DFT results

| crystal | symmetry | case | functional | lattice parameter a [angstrom] | b-axis length [angstrom] | lattice parameter c [angstrom] | average nearest-neighbor distance at the 3-coordinate dopant site [angstrom] | ΔV_atom/V_atom [%] |
|---|---|---|---|---|---|---|---|---|
| In8SeS7 | Pm | P on the S site (site 1 of 7), 1-in-14 replacement | r2SCAN | 4.626 | 4.003 | 21.51 | 2.565 | -1.254 |